DFT results

tetragonal Pb2FeNbO6 in P4/mmm
functional: HSEsol
net spin moment: 0.5 μB/atom

orthorhombic ZnMnTe2 in Pmmm, +2.25% biaxial strain in the (010) plane, other dimensions held
functional: optB88-vdW
net spin moment: 0.0 μB/atom

tetragonal ZrCr2N3 in I4/mmm
functional: DFT-PBE
remark: not the ground state
net spin moment: 0.9 μB/atom

monoclinic TiCu in C2/m
functional: DFT (LDA)
net spin moment: 0.0 μB/atom

cubic CuCoAl2 in Fm-3m, on the lattice of IrCoAl2
functional: DFT (LDA)
net spin moment: 0.0 μB/atom

antiperovskite ZnCo3C, on the lattice of MgCo3C
functional: DFT-PBE
net spin moment: 0.2 μB/atom

monoclinic H4CuO2Cl2 in C2/m
functional: DFT-PBE
remark: not the ground state
net spin moment: 0.1 μB/atom

HgCo3OF6 in Cmc21
functional: PBE+U
net spin moment: 0.0 μB/atom

CaNiP2O7 in P-1
functional: PBE+U
net spin moment: 0.2 μB/atom

CoPd2Fe in P4/mmm
functional: DFT-r2SCAN
net spin moment: 1.5 μB/atom

orthorhombic SrRuS3 in Imma
functional: DFT-PBEsol
net spin moment: 0.3 μB/atom

LiFe3O2F6 in P21/c
functional: PBE+U
net spin moment: 0.0 μB/atom

orthorhombic Co3Ni3Cu2 in Pmm2, +2% biaxial strain in the (100) plane, other dimensions held
functional: DFT-PBEsol
net spin moment: 0.8 μB/atom

trigonal Cu3Co2Ni in P-3m1
functional: DFT-PBE
net spin moment: 0.6 μB/atom

Ba4La2Co6O13 in Fmmm
functional: PBE+U
net spin moment: 0.0 μB/atom

CsTiBr3 in P63/mmc
functional: DFT-PBEsol
remark: doubtful: the k-mesh, or the interpolation on it, may be too coarse
net spin moment: 0.3 μB/atom